DFT results

* an O vacancy near the interface of GeO2 on Ge(001), 0.4 Å into the amorphous GeO2 from interface 1, at a site bonded to 2 Ge: DFT-HSE06 (remark: one site in one model) net spin moment of the cell at charge 0 0.00 Bohr magnetons, closest Ge–Ge distance across the vacancy at charge 0 2.68 Å
* Ga dangling bond (backed by three N) with Si in place of the Ga near the interface of SiO2 on GaN(1-100), GaN side of interface 1, d = 0.6 Å: DFT-HSE06 (remark: one site in one model) net spin moment of the cell at charge +1 1 Bohr magnetons, minimum bond length at the Si atom (Si–N bond), charge state +1 1.773 Å, intrinsic atomic orbital (IAO) partial charge of Si in charge state +1 1.12 e, max. Hirshfeld spin per atom (Si, q = +1) 0.58 Bohr magnetons
* W on Hf's site near the interface of amorphous HfO2 on monolayer WSe2, 3.4 Å into the amorphous HfO2 from interface 1, at a site bonded to 6 O: HSE06+D3(BJ) (remark: one site in one model) net spin moment of the cell at charge +1 1 Bohr magnetons, minimum bond length at the W atom (W–O bond), charge state +1 1.885 Å, intrinsic atomic orbital (IAO) partial charge of W in charge state +1 1.80 e, max. Hirshfeld spin per atom (W, q = +1) 0.75 Bohr magnetons
* V_O–H complex near the o-Hf<sub>0.5</sub>Zr<sub>0.5</sub>O<sub>2</sub>(100)/a-Al<sub>2</sub>O<sub>3</sub> interface, 0.7 Å from interface 1 on the amorphous Al<sub>2</sub>O<sub>3</sub> side: DFT-HSE06 (remark: one site in one model; the passivant doesn't stay bonded at the defect; its depth differs with its charge) net spin moment of the cell at charge +3 0.00 Bohr magnetons, minimum bond length at the H atom (H–O bond), charge state +3 0.998 Å, intrinsic atomic orbital (IAO) partial charge of H in charge state +3 0.38 e